Calculated properties

InS (space group P63/mmc) / r²SCAN+rVV10 / electric field gradient V_zz at In: -11.5 ×10²¹ V/m² / quadrupole asymmetry parameter for indium: 0.00 / absolute value of eQV_zz/h at the indium nucleus: 214 MHz / In NQR frequency ν_NQR (highest line): 35.7 MHz / electric field gradient V_zz at S: -4.45 ×10²¹ V/m² / quadrupole asymmetry parameter for sulfur: 0.00
rhombohedral FeO8Rh3Zn2 (space group R-3m) / r²SCAN+U / effective mass of electrons: 14.00 mₑ
orthorhombic Au3La2Zn (space group Fmmm) / r²SCAN / imaginary part of the interband dielectric function at 0.5 eV: 64 / imaginary part of the interband dielectric function at 0.75 eV: 62 / imaginary part of the interband dielectric function at 1 eV: 40 / imaginary part of the interband dielectric function at 1.25 eV: 29 / imaginary part of the interband dielectric function at 1.5 eV: 22 / imaginary part of the interband dielectric function at 2 eV: 8.0
orthorhombic Br5ClRb2W (space group Fmm2) / r²SCAN+U+rVV10 / formation energy: -1.4 eV/atom
monoclinic C13H13CuN3O3 (space group P21) / r²SCAN+rVV10 / elastic modulus c46: -1.3 GPa
trigonal AgGa3Y2 (space group P3m1) / r²SCAN / Y 4d partial density of states at the Fermi level per eV per Y atom: 0.36 / Ag 4d partial density of states at the Fermi level per eV per Ag atom: 0.039 / Ga 4s partial density of states at the Fermi level per eV per Ga atom: 0.015 / Ga 4p partial density of states at the Fermi level per eV per Ga atom: 0.12
cubic GaY (space group Pm-3m) / r²SCAN / intraband plasma frequency: 4.26 eV / rms electron group velocity at E_F: 6.46 ×10⁵ m/s / λ × ρ_0: 19.5 ×10⁻¹⁶ Ω m²
Zr5Ru (space group P4/mmm) / r²SCAN / imaginary part of the interband dielectric function at 0.5 eV: 110 / imaginary part of the interband dielectric function at 0.75 eV: 68 / imaginary part of the interband dielectric function at 1 eV: 41 / imaginary part of the interband dielectric function at 1.25 eV: 26 / imaginary part of the interband dielectric function at 1.5 eV: 21 / imaginary part of the interband dielectric function at 2 eV: 21